r2SCAN+rVV10 predicts that a sheet of ScGe2SbS5 (two layers, parallel, S over S) (remark: doubtful) has a work function Φ of 6.52 eV.
DFT (PBE) gives Li2NaKCl2I2 (R3m) (m/n superlattice, m = 2, n = 2) a density of 3.000 g/cc, an average nearest-neighbor distance ⟨d_NN⟩ of 2.916 Å, a lattice parameter along the a axis of 4.252 Å, a cell length c of 85.00 Å, an avg. distance from Na to its 6 NNs of 3.053 Å and an avg. distance from K to its 6 NNs of 3.291 Å.